1. an extra Rh atom in amorphous Cu50Zr50, relaxed from the largest voids, mean over sites: DFT (r2SCAN) (remark: not checked against measurements; a learned potential made the glass) formation energy in the Rh-rich limit (bulk Rh reference) -1.19 eV
2. AlTi (P4/mmm, #123), S at an interstitial site (S_i), S incorporated from H2S with loss of H2, at its preferred site coordinated to 4 Ti and 2 Al: PBEsol on rescaled r2SCAN geometries (remark: not checked against measurements; run without spin, though r2SCAN would give the crystal moments) heat of solution without zero-point correction 0.27 eV, solution energy with zero-point vibrational energy (ZPVE) evaluated at the r2SCAN level 0.21 eV
3. interstitial Ir in amorphous WN, seeded in the largest open-volume sites and relaxed, site-averaged: PBEsol on r2SCAN geometries (remark: not checked against measurements; a learned potential made the glass; the glass settled further at some sites) formation energy in the Ir-rich limit (bulk Ir reference) 0.57 eV
4. densified vitreous SiO2, one NH3 molecule, lowest-energy site in one cell, centered 2.12 Å from the nearest atom of the pristine glass, shortest contact N–Si 1.92 Å: r2SCAN on r2SCAN+rVV10 geometries (remark: not checked against measurements; the glass is a bond-switching model) incorporation energy E_inc (free-gas reference, negative means bound) -0.34 eV
5. Cu (Fm-3m, #225), Ar at an interstitial site (Ar_i), most stable site, Ar takes a site of Cu and pushes that atom out, Ar next to 13 Cu, host Cu displaced off the lattice sites, Ar taken from Ar gas: DFT (r2SCAN) (remark: not checked against measurements; the small cell strains the interstitial, raising its energy) heat of solution without zero-point correction 9.17 eV, ZPE-corrected solution energy 9.21 eV
6. Al3Ti (I4/mmm, #139), Ru dopant on an Al site (Ru_Al), most stable of the symmetry-inequivalent sites: RPBE on r2SCAN geometries (remark: not checked against measurements) Ru impurity formation energy, referenced to bulk Ru and bulk Al 0.31 eV
7. Al2Cu (I4/mcm, #140), Mg dopant on an Al site (Mg_Al), chemical-potential range limited by precipitation of the pure elements or by vacancies forming spontaneously, without other compounds as competing phases: DFT (r2SCAN) (remark: not checked against measurements) dissolution energy of Mg from bulk Mg (Cu-rich) -0.09 eV, dissolution energy of Mg from bulk Mg (Al-rich) 0.15 eV
8. hydrogenated amorphous carbon (a-C:H) with 36% H (modelled as C96H54), one Ne atom, at one cell's lowest site, centred 2.38 Å from the nearest atom of the undisturbed glass, closest contact Ne to H 2.43 Å: r2SCAN+rVV10 (remark: not checked against measurements; the glass is a bond-switching model) incorporation energy E_inc (free-gas reference, negative means bound) -0.08 eV, zero-point energy correction to the solution energy 0.02 eV
9. Ti5Si3 (P63/mcm, #193), one O atom captured by the Si monovacancy, O coordination: 3 Ti, incl. E_f(V_Si) vs. elemental Si, O source: H2O, H2 released: DFT (r2SCAN) (remark: not checked against measurements; a site further from the vacancy may bind it more) heat of solution without zero-point correction 1.61 eV, ZPE-corrected solution energy 1.37 eV
10. extra Ru atom in phosphosilicate glass with one P to eight Si, charge state +1, E_F at midgap, averaged over the lowest-energy site of each cell: DD-PBE0 on r2SCAN geometries (remark: not checked against measurements; the glass is a bond-switching model) dissolution energy with respect to a free Ru atom -2.29 eV
11. SiBCN glass (H atomic fraction 8%, model stoichiometry Si28B24N54C8H10), one Ne atom, lowest-energy site in one cell, centered 3.16 Å from the nearest atom of the pristine glass, shortest contact Ne–H 3.17 Å: r2SCAN on r2SCAN+rVV10 geometries (remark: not checked against measurements; the glass is a bond-switching model) incorporation energy E_inc (free-gas reference, negative means bound) -0.07 eV
12. an extra Co atom in organosilicate glass (SiCOH) with one methyl group to each Si, charge 0, mean over cells' lowest sites: PBEsol on r2SCAN geometries (remark: not checked against measurements; the glass is a bond-switching model; this method may prefer other sites) formation energy in the Co-rich limit (bulk Co reference) 4.22 eV, dissolution energy with respect to a free Co atom -1.60 eV
13. an extra In atom in amorphous SiO2, charge +3, Fermi level at mid-gap, mean over cells' lowest sites: r2SCAN+rVV10 on r2SCAN geometries (remark: not checked against measurements; a learned potential made the glass) formation energy in the In-rich limit (bulk In reference) 6.32 eV, dissolution energy with respect to a free In atom 3.68 eV
14. interstitial Ir in amorphous Si3N4, charge state +1, E_F at midgap, averaged over the lowest-energy site of each cell: DD-PBE0 on r2SCAN geometries (remark: not checked against measurements; a learned potential made the glass; the guest binds to a flaw of the glass in some cells) dissolution energy with respect to a free Ir atom -4.00 eV
15. Ni3Si (Pm-3m, #221), C at an interstitial site (C_i), minimum-energy position, 6 Ni around C, diamond as the C source: RPBE on rescaled r2SCAN geometries (remark: not checked against measurements) heat of solution without zero-point correction 1.37 eV
16. Rh (Fm-3m, #225), substitutional Ni dopant (Ni_Rh): RPBE on r2SCAN geometries (remark: not checked against measurements) Ni defect formation energy (reference: elemental bulk Ni) 0.22 eV
17. H12Si108 model of a-Si:H with 10% H, one H2O molecule, lowest-energy interstitial site of one cell, centre 2.31 Å from the nearest pristine host atom, shortest nonbonded contact H···H 1.94 Å: rev-vdW-DF2 on r2SCAN+rVV10 geometries (remark: not checked against measurements; a learned potential made the glass; for the intact gas, which may also react with the glass) incorporation energy E_inc (free-gas reference, negative means bound) -0.27 eV
18. W2N (I41/amd), interstitial Ti: DFT (r2SCAN) (remark: not checked against measurements; the host's order may not be its lowest; the ideal crystal is unstable in this method; a lower, disordered structure isn't counted; it pushes an atom of W off its site) Ti defect formation energy (reference: elemental bulk Ti) 5.25 eV
19. interstitial Ru in amorphous Ta4N, seeded in the largest open-volume sites and relaxed, site-averaged: DFT (r2SCAN) (remark: not checked against measurements; a learned potential made the glass) formation energy in the Ru-rich limit (bulk Ru reference) -0.70 eV
20. Ir (Fm-3m, #225), C at an interstitial site (C_i), minimum-energy position, CN = 6 (C–Ir), via dissociation of CH4 into dissolved C and free H2: RPBE on rescaled r2SCAN geometries (remark: the same calculation in r2SCAN missed its lab check on heats of solution) heat of solution without zero-point correction 3.91 eV, solution energy with zero-point vibrational energy (ZPVE) evaluated at the r2SCAN level 3.37 eV
21. Sb-atom interstitial in amorphous SiCN:H film material with hydrogen concentration of 39 at.%, charge state +2, E_F at midgap, averaged over the lowest-energy site of each cell: DD-PBE0 on r2SCAN geometries (remark: not checked against measurements; the glass is a bond-switching model) dissolution energy with respect to a free Sb atom 1.74 eV
22. amorphous SiO2 with one OH group to six Si (modelled as Si36O75H6), one CO molecule, at one cell's lowest site, centred 3.17 Å from the nearest atom of the undisturbed glass, closest contact C to O 3.15 Å: rev-vdW-DF2 on r2SCAN+rVV10 geometries (remark: not checked against measurements; the glass is a bond-switching model) incorporation energy E_inc (free-gas reference, negative means bound) -0.29 eV
23. NiSi (Pnma, #62), N at an interstitial site (N_i), N absorbed from N2 gas into its preferred site, coordinated to 2 Si and 3 Ni: PBEsol on rescaled r2SCAN geometries (remark: not checked against measurements) heat of solution without zero-point correction 1.74 eV, solution energy with zero-point vibrational energy (ZPVE) evaluated at the r2SCAN level 1.78 eV
24. a-SiOₓ with x = 1.5 and one extra Mg atom, charge state +1, E_F at midgap, averaged over the lowest-energy site of each cell: DD-PBE0 on r2SCAN geometries (remark: not checked against measurements; the glass is a bond-switching model; the glass settled further in some cells) dissolution energy with respect to a free Mg atom -0.16 eV
25. AlRu (Pm-3m, #221), one Cl atom captured by the Ru monovacancy, Cl with 8 Al and 3 Ru neighbors, incl. vacancy formation, μ_Cl from HCl with H2 released, μ_Ru from pure Ru: PBEsol on rescaled r2SCAN geometries (remark: not checked against measurements) heat of solution without zero-point correction 3.59 eV, solution energy with zero-point vibrational energy (ZPVE) evaluated at the r2SCAN level 3.57 eV
26. amorphous SiN:H containing 20 at.% hydrogen (modeled as Si44N62H26), one He atom, lowest-energy site in one cell, centered 2.69 Å from the nearest atom of the pristine glass, shortest contact He–H 2.69 Å: r2SCAN+rVV10 (remark: not checked against measurements; the glass is a bond-switching model) incorporation energy E_inc (free-gas reference, negative means bound) -0.04 eV, zero-point energy correction to the solution energy 0.01 eV
27. an extra Ru atom in organosilicate glass (SiCOH) with one methyl group to each Si, charge +2, Fermi level at mid-gap, mean over cells' lowest sites: r2SCAN+rVV10 on r2SCAN geometries (remark: not checked against measurements; the glass is a bond-switching model) formation energy in the Ru-rich limit (bulk Ru reference) 7.14 eV, dissolution energy with respect to a free Ru atom 0.47 eV
28. TiN (Fm-3m, #225), Zn dopant on a N site (Zn_N): optB86b-vdW on r2SCAN geometries (remark: not checked against measurements) dissolution energy of Zn with bulk Zn and N2 as reference states 7.06 eV
29. TiSi2 (Fddd, #70), Mo dopant on a Si site (Mo_Si), chemical-potential range limited by precipitation of the pure elements or by vacancies forming spontaneously, without other compounds as competing phases: optB86b-vdW on r2SCAN geometries (remark: not checked against measurements) dissolution energy of Mo from bulk Mo (Ti-rich) 0.84 eV, dissolution energy of Mo from bulk Mo (Si-rich) 1.67 eV
30. SiOCN glass (H atomic fraction 11%, model stoichiometry Si40O40N18C10H14), one H2 molecule, lowest-energy interstitial site of one cell, centre 2.63 Å from the nearest pristine host atom, shortest nonbonded contact H···H 2.58 Å: rev-vdW-DF2 on r2SCAN+rVV10 geometries (remark: not checked against measurements; the glass is a bond-switching model) incorporation energy E_inc (free-gas reference, negative means bound) -0.15 eV
31. interstitial Cu in amorphous Ge2As3Se5, net charge 0, mean of per-cell minimum-energy sites: HSE06 on r2SCAN geometries (remark: not checked against measurements; a learned potential made the glass; the guest binds to a flaw of the glass in some cells; charge or spin leaves the guest in some cells) dissolution energy with respect to a free Cu atom -2.83 eV
32. AlNi (Pm-3m, #221), Ge dopant on an Al site (Ge_Al): optB86b-vdW on r2SCAN geometries (remark: not checked against measurements) Ge impurity formation energy, referenced to bulk Ge and bulk Al 1.03 eV